monoclinic Cs2Rb4Au6Sb3As (#6)
functional: PET-MAD-S 1.6 (machine-learned potential)
incompressibility: 20 GPa

IrRu3O8 (R-3)
functional: MACE-MPA-0 (machine-learned potential)
incompressibility: 274 GPa

tetragonal MgTl2ZnF6 (#123)
functional: PET-MAD-S 1.6 (machine-learned potential)
incompressibility: 79 GPa

cubic TaNbVW (#216)
functional: DFT (PBEsol)
incompressibility: 224 GPa

monoclinic PdAu3Al4 (#9)
functional: PET-OMat-S (machine-learned potential)
incompressibility: 109 GPa

Cs2SnBrI3 (Immm)
functional: DFT (PBEsol)
incompressibility: 14 GPa

cubic InGa3Se4 (#221)
functional: DFT (PBEsol)
incompressibility: 64 GPa

tetragonal TiCo5Al4 (#123)
functional: MACE-MPA-0 (machine-learned potential)
incompressibility: 179 GPa

tetragonal Y2VAsO8 (#119)
functional: DFT (LDA)
incompressibility: 153 GPa

trigonal TaMo5 (#164)
functional: EAM (force field)
incompressibility: 258 GPa

orthorhombic yttrium tantalate (#31)
functional: MACE-MPA-0 (machine-learned potential)
incompressibility: 115 GPa

RhZnSn (F-43m)
functional: PET-OMAD-S (machine-learned potential)
incompressibility: 110 GPa

monoclinic Ta5Cu (#12)
functional: EAM (force field)
remark: doubtful: it relaxed to a cell whose proportions differ from the given one's by over 8%
incompressibility: 152 GPa

orthorhombic Mn2Fe2PdNi5 (#47)
functional: DFT (r2SCAN)
incompressibility: 174 GPa

Li2MgCoF6 (R3)
functional: DFT (PBEsol)
incompressibility: 78 GPa

trigonal Ru3Co2Ni (#156)
functional: DFT (PBEsol)
incompressibility: 276 GPa

tetragonal TaW4Mo4 (#139)
functional: EAM (force field)
incompressibility: 273 GPa

triclinic Ag2Sn3SiAs6 (#1)
functional: DFT (PBEsol)
incompressibility: 59 GPa

Ba4SbTe2Cl (I4/mmm)
functional: DFT (PBEsol)
incompressibility: 29 GPa

monoclinic Ga2Se3S2 (#8)
functional: PET-MAD-S 1.6 (machine-learned potential)
incompressibility: 23 GPa

MgCd2HgTe4 (I-4)
functional: MACE-MPA-0+D3(BJ) (machine-learned potential)
incompressibility: 39 GPa

orthorhombic RhCo5Ni2 (#59)
functional: PET-OMat-S (machine-learned potential)
incompressibility: 165 GPa

tetragonal Nb2CrCo (#123)
functional: DFT (PBEsol)
incompressibility: 225 GPa

rhombohedral Zr5Ti2N7 (#166)
functional: SevenNet-0 (machine-learned potential)
incompressibility: 260 GPa